compound, space group, case, theory, remark, result
wurtzite AlN, -, "-4.5% biaxial strain in the (11-20) plane, other dimensions held", PBE, -, average nearest-neighbor distance 1.842 Å; minimum distance from Al to its nearest neighbors 1.842 Å; largest Al–ligand distance in the first coordination shell 1.857 Å
BiSbTe3, R3m, "+1.5% uniaxial strain along [1-100], other dimensions held", PBE+D3(BJ), -, average nearest-neighbor distance 3.069 Å; minimum distance from Sb to its nearest neighbors 3.018 Å; largest Sb–ligand distance in the first coordination shell 3.180 Å
ordered Sn0.5Ge2.5N4, R-3m, "+2% uniaxial strain along [1-100], other dimensions held", PBE, -, average nearest-neighbor distance 1.977 Å; minimum distance from Ge to its nearest neighbors 1.923 Å; largest Ge–ligand distance in the first coordination shell 2.081 Å
Ti2PtPdSi2 (titanium platinum palladium silicide), Pmn2_1, "+2.4% uniaxial strain along [001], other dimensions held", r²SCAN, -, average nearest-neighbor distance 2.506 Å; minimum distance from Ti to its nearest neighbors 2.649 Å; largest Ti–ligand distance in the first coordination shell 3.380 Å
K2TaNbO6, R3m, -0.75% biaxial strain in the (0001) plane, LDA, doubtful, average nearest-neighbor distance 2.074 Å; minimum distance from K to its nearest neighbors 2.737 Å; largest K–ligand distance in the first coordination shell 2.857 Å
ordered AgGaSe1.5Te0.5, P3m1, on the lattice of In2Ga2Se3Te, PBE+D3(BJ), -, average nearest-neighbor distance 2.565 Å; ⟨d⟩ from the Ag site to its 4 NNs 2.606 Å
La-Ag-Tl-Cd compound La2Ag4TlCd, P4/mmm, +1.8% shear strain between [001] and [110], r²SCAN, -, average nearest-neighbor distance 3.082 Å; minimum distance from Ag to its nearest neighbors 3.054 Å; largest Ag–ligand distance in the first coordination shell 3.755 Å
Zn6WTeN8, Pm, "+2.4% uniaxial strain along [001], other dimensions held", PBEsol, -, average nearest-neighbor distance 1.968 Å; minimum distance from N to its nearest neighbors 1.873 Å; largest N–ligand distance in the first coordination shell 2.083 Å
Be3CdS2Te2, R3m, on the lattice of Be3ZnS2Te2, PBE, -, average nearest-neighbor distance 2.272 Å; ⟨d⟩ from the Cd site to its 4 NNs 2.465 Å
ScNbSi2, Amm2, on the lattice of ScNbGe2, PBEsol, -, average nearest-neighbor distance 2.665 Å; ⟨d⟩ from the Si site to its 12 NNs 2.947 Å
Ga2Te2S, -, "2D sheet, on the lattice of In2Te2S", PBE, -, average nearest-neighbor distance 2.720 Å; z_max − z_min of the atomic positions 6.016 Å; ⟨d⟩ from the Ga site to its 6 NNs 2.816 Å
La2ScLuO6, Pm, on the lattice of La2YLuO6, PBE, -, average nearest-neighbor distance 2.212 Å; ⟨d⟩ from the Sc site to its 7 NNs 2.361 Å
Nb3TaCN3, Pmm2, on the lattice of Nb3VCN3, r²SCAN, -, average nearest-neighbor distance 2.166 Å; ⟨d⟩ from the Ta site to its 6 NNs 2.175 Å
PtCoB2 (platinum cobalt boride), I-4m2, on the lattice of FeCoB2, PBE, -, average nearest-neighbor distance 1.900 Å; ⟨d⟩ from the Pt site to its 7 NNs 2.235 Å
zincblende CdS, -, "-1.5% biaxial strain in the (001) plane, other dimensions held", PBE, -, average nearest-neighbor distance 2.543 Å; minimum distance from Cd to its nearest neighbors 2.543 Å; largest Cd–ligand distance in the first coordination shell 2.543 Å
Mg2Cd4ZnHgTe8, Imm2, "+2% biaxial strain in the (001) plane, other dimensions held", PBE, -, average nearest-neighbor distance 2.830 Å; minimum distance from Te to its nearest neighbors 2.757 Å; largest Te–ligand distance in the first coordination shell 2.918 Å
TaB2, P6/mmm, on the lattice of VB2, r²SCAN, -, average nearest-neighbor distance 1.914 Å; ⟨d⟩ from the Ta site to its 12 NNs 2.291 Å
Fe2P-type Mn2P, P-62m, on the lattice of Ru2P, PBEsol, -, average nearest-neighbor distance 2.349 Å; d_avg (Mn site to first-shell neighbours) 2.611 Å
Ga2NP, P3m1, on the lattice of Al2NP, PBE, -, average nearest-neighbor distance 2.057 Å; d_avg (Ga site to first-shell neighbours) 2.049 Å
ordered GaAs0.8Sb0.2, Cm, "+3% uniaxial strain along [010], other dimensions held", PBEsol, -, average nearest-neighbor distance 2.480 Å; minimum distance from Sb to its nearest neighbors 2.620 Å; largest Sb–ligand distance in the first coordination shell 2.638 Å
ordered PdGe0.5Si0.5, P2_1, "+2.4% biaxial strain in the (001) plane, other dimensions held", PBEsol, -, average nearest-neighbor distance 2.525 Å; minimum distance from Pd to its nearest neighbors 2.470 Å; largest Pd–ligand distance in the first coordination shell 3.185 Å
Ag-Cu-Sn compound Ag5CuSn2, Pm, "+1% uniaxial strain along [001], other dimensions held", PBEsol, -, average nearest-neighbor distance 2.855 Å; minimum distance from Ag to its nearest neighbors 2.817 Å; largest Ag–ligand distance in the first coordination shell 3.049 Å
HfTa2MoC4 (hafnium tantalum molybdenum carbide), R3m, "+3% uniaxial strain along [1-100], other dimensions held", r²SCAN, -, average nearest-neighbor distance 2.238 Å; minimum distance from Hf to its nearest neighbors 2.280 Å; largest Hf–ligand distance in the first coordination shell 2.335 Å
CuWMoAl, F-43m, on the lattice of TiWMoAl, PBE, -, average nearest-neighbor distance 2.735 Å; ⟨d⟩ from the Cu site to its 8 NNs 2.735 Å
CoNi3Ge8 (cobalt nickel germanide), P4/mmm, on the lattice of CoNi3Si8, LDA, -, average nearest-neighbor distance 2.299 Å; d_avg (Ge site to first-shell neighbours) 2.459 Å
ordered Mg0.25Cd0.25Zn0.5O, P3m1, "-1.5% biaxial strain in the (0001) plane, other dimensions held", PBE, -, average nearest-neighbor distance 1.998 Å; minimum distance from Mg to its nearest neighbors 1.973 Å; largest Mg–ligand distance in the first coordination shell 1.994 Å
ordered W0.125Mo0.875N, P3m1, "+1% biaxial strain in the (0001) plane, other dimensions held", r²SCAN, -, average nearest-neighbor distance 2.148 Å; minimum distance from N to its nearest neighbors 2.121 Å; largest N–ligand distance in the first coordination shell 2.240 Å
ordered In0.75Ga0.25Se, P3m1, "+1% biaxial strain in the (11-20) plane, other dimensions held", PBE+D3(BJ), -, average nearest-neighbor distance 2.622 Å; minimum distance from Se to its nearest neighbors 2.544 Å; largest Se–ligand distance in the first coordination shell 2.654 Å
shandite Co3InSnS2, -, +2.25% shear strain between [11-20] and [0001], PBE, -, average nearest-neighbor distance 2.311 Å; minimum distance from S to its nearest neighbors 2.159 Å; largest S–ligand distance in the first coordination shell 2.173 Å
Cu2TlSe2 (copper thallium selenide), I4/mmm, on the lattice of Cu2TlTe2, r²SCAN, -, average nearest-neighbor distance 2.736 Å; ⟨d⟩ from the Se site to its 4 NNs 2.490 Å
α-Ga2O3, -, +1.5% shear strain between [0001] and [1-100], PBEsol, -, average nearest-neighbor distance 1.928 Å; minimum distance from Ga to its nearest neighbors 1.926 Å; largest Ga–ligand distance in the first coordination shell 2.097 Å
ReTe2, -, sheet, PBE, -, average nearest-neighbor distance 2.699 Å; z_max − z_min of the atomic positions 3.299 Å; a 3.700 Å; ⟨d⟩ from the Re site to its 6 NNs 2.699 Å